Computed values

Q: What does DFT (PBEsol) give for Nb$_{2}$AlC MAX phase(10-10) (film 5.4 angstroms in thickness)?
A: The average nearest-neighbor distance is 2.276 Å, the vertical distance between the film's topmost and bottommost nuclei is 5.727 Å and the minimum interatomic distance is 2.132 Å.

Task: estimate the DFT (PBE) result for GaInAsSb(11-20) (R3m, No. 160) (film 8.8 angstroms in thickness).
Answer: average nearest-neighbor distance 2.606 Å, vertical distance between the film's topmost and bottommost nuclei 7.756 Å and minimum interatomic distance 2.506 Å

Q: What does DFT (PBEsol) give for CaAgZn(001) (C2/m, No. 12) (film 15.9 angstroms in thickness)?
A: The average nearest-neighbor distance is 2.760 Å, the vertical distance between the film's topmost and bottommost nuclei is 13.77 Å and the minimum interatomic distance is 2.534 Å.

Task: estimate the DFT (PBEsol) result for alpha-dicobalt silicide(100) (film 4.8 angstroms in thickness).
Answer: average nearest-neighbor distance 2.271 Å, vertical distance between the film's topmost and bottommost nuclei 3.926 Å and minimum interatomic distance 2.252 Å

Q: What does DFT (PBE) give for a slab model of the (010) surface of AuCuSn$_{2}$ (approximately 11 Å in thickness, {0001}-oriented in the parent hexagonal frame, silicon in place of the outermost tin)?
A: The average nearest-neighbor distance is 2.604 Å, the out-of-plane distance between the outermost atoms is 9.309 Å and the first-neighbor distance from a substitutional site to the film's host atoms is 2.417 Å.

Q: What does DFT (PBE) give for Cs$_{2}$ZrPAs(010) (Immm, No. 71) (film 10.7 angstroms in thickness)?
A: The average nearest-neighbor distance is 2.946 Å, the vertical distance between the film's topmost and bottommost nuclei is 9.229 Å and the minimum interatomic distance is 2.506 Å.

Q: What does DFT (PBE) give for CaPd$_{2}$Ge$_{2}$(100) (I4/mmm, No. 139) (film 8.7 angstroms in thickness)?
A: The average nearest-neighbor distance is 2.608 Å, the vertical distance between the film's topmost and bottommost nuclei is 6.941 Å and the minimum interatomic distance is 2.471 Å.

Q: What does DFT (PBE) give for PdAuSn$_{8}$(010) (C222, No. 21) (film 5.9 angstroms in thickness)?
A: The average nearest-neighbor distance is 2.806 Å, the vertical distance between the film's topmost and bottommost nuclei is 2.765 Å and the minimum interatomic distance is 2.796 Å.

Q: What does DFT (PBE) give for the (010) surface of NbMo (Cmmm) (13.8 Å film)?
A: The average nearest-neighbor distance is 2.746 Å, the vertical distance between the film's topmost and bottommost nuclei is 11.51 Å and the minimum interatomic distance is 2.684 Å.

Q: What does DFT (PBEsol) give for MgMnMo$_{2}$N$_{4}$(11-20) (P-3m1, No. 164) (film 7.1 angstroms in thickness)?
A: The average nearest-neighbor distance is 2.018 Å, the vertical distance between the film's topmost and bottommost nuclei is 5.786 Å and the minimum interatomic distance is 1.921 Å.

Task: estimate the DFT (PBEsol) result for 1T-palladium ditelluride(11-20) (film 8.1 angstroms in thickness).
Answer: average nearest-neighbor distance 2.645 Å, vertical distance between the film's topmost and bottommost nuclei 6.173 Å and minimum interatomic distance 2.638 Å

Q: What does PBE+D3(BJ) give for a free-standing 2D crystal of InSbSe$_{3}$ (R3m, No. 160) (1L nanosheet)?
A: The average nearest-neighbor distance is 2.766 Å, the out-of-plane distance between the outermost atoms is 6.590 Å and the unit cell dimension a is 3.992 Å.

Q: What does DFT (PBE) give for ZrTaN$_{2}$(11-20) (P-6m2, No. 187) (film 4.6 angstroms in thickness)?
A: The average nearest-neighbor distance is 2.046 Å, the vertical distance between the film's topmost and bottommost nuclei is 3.016 Å and the minimum interatomic distance is 1.976 Å.

Task: estimate the DFT (PBE) result for a slab model of the (0001) surface of HfSn$_{2}$ (~13 Å thick, outermost Sn replaced by Pb).
Answer: average nearest-neighbor distance 2.970 Å, out-of-plane distance between the outermost atoms 10.90 Å and first-neighbor distance from a substitutional site to the film's host atoms 3.204 Å

Task: estimate the DFT (PBEsol) result for Zr$_{2}$Ga(101) (I4/mcm, No. 140) (film 4.2 angstroms in thickness).
Answer: average nearest-neighbor distance 2.792 Å, vertical distance between the film's topmost and bottommost nuclei 2.530 Å and minimum interatomic distance 2.783 Å

Q: What does r2SCAN meta-GGA give for the (110) surface of B2 WMo (Pm-3m) (8.9 Å film)?
A: The average nearest-neighbor distance is 2.670 Å, the vertical distance between the film's topmost and bottommost nuclei is 6.601 Å and the minimum interatomic distance is 2.658 Å.

Q: What does DFT (PBE) give for KYC$_{4}$(010) (C2/m, No. 12) (film 3.9 angstroms in thickness)?
A: The average nearest-neighbor distance is 1.740 Å, the vertical distance between the film's topmost and bottommost nuclei is 2.137 Å and the minimum interatomic distance is 1.262 Å.

Q: What does DFT (PBEsol) give for ordered Sc$_{0.5}$In$_{0.5}$N(110) (P4/mmm, No. 123) (film 6.8 angstroms in thickness)?
A: The average nearest-neighbor distance is 2.224 Å, the vertical distance between the film's topmost and bottommost nuclei is 4.623 Å and the minimum interatomic distance is 2.167 Å.

Task: estimate the DFT (PBEsol) result for a (001)-oriented surface of lautite (CuAsS) (film 8.0 angstroms in thickness).
Answer: average nearest-neighbor distance 2.198 Å, vertical distance between the film's topmost and bottommost nuclei 6.929 Å and minimum interatomic distance 2.115 Å

Task: estimate the PBE+D3(BJ) result for a sheet of Bi2Te3 (R-3m) (3 layers).
Answer: average nearest-neighbor distance 3.100 Å, out-of-plane distance between the outermost atoms 27.81 Å and average interlayer spacing 10.14 Å

Task: estimate the r2SCAN meta-GGA result for the (001) surface of MoAlB MAB phase (Cmcm) (7.7 Å film).
Answer: average nearest-neighbor distance 2.147 Å, vertical distance between the film's topmost and bottommost nuclei 6.357 Å and minimum interatomic distance 1.745 Å

Task: estimate the DFT (PBEsol) result for the (110) surface of L10 NiFe (P4/mmm) (7.0 Å film).
Answer: average nearest-neighbor distance 2.436 Å, vertical distance between the film's topmost and bottommost nuclei 5.243 Å and minimum interatomic distance 2.425 Å

Task: estimate the DFT (PBEsol) result for GeSi$_{3}$C(010) (Cm, No. 8) (film 5.3 angstroms in thickness).
Answer: average nearest-neighbor distance 2.026 Å, vertical distance between the film's topmost and bottommost nuclei 4.488 Å and minimum interatomic distance 1.802 Å

Q: What does DFT (PBE) give for Li$_{4}$AgCl$_{5}$(100) (I4/mmm, No. 139) (film 3.7 angstroms in thickness)?
A: The average nearest-neighbor distance is 2.344 Å, the vertical distance between the film's topmost and bottommost nuclei is 2.314 Å and the minimum interatomic distance is 2.277 Å.